[PBEsol on r²SCAN geometries] Au [Fm-3m], Ag on Au's site at the top of the slip by 1/6[11-2] on (111) (remark: not checked against measurements): segregation energy at the site closest to the fault plane (negative = bound) = 0.023 eV, ΔE_seg (most favorable site near the fault, negative = segregation favored) = 0.001 eV
[RPBE on r²SCAN geometries] MoSi2 [I4/mmm], Cu on Mo's site at the stacking fault on (110), R = 1/4[1-11] (remark: not checked against measurements): segregation energy at the site closest to the fault plane (negative = bound) = 0.616 eV, ΔE_seg (most favorable site near the fault, negative = segregation favored) = -0.151 eV
[r2SCAN meta-GGA] AlN [P63mc], Ge on Al's site at the inversion domain boundary of the type IDB* on (10-10), q = +1 (remark: not checked against measurements): segregation energy at the site closest to the fault plane (negative = bound) = 0.113 eV, ΔE_seg (most favorable site near the fault, negative = segregation favored) = -0.019 eV
[r2SCAN meta-GGA] Ir [Fm-3m], Pd on Ir's site at the coherent twin boundary on (111) (remark: not checked against measurements): segregation energy at the site closest to the fault plane (negative = bound) = -0.102 eV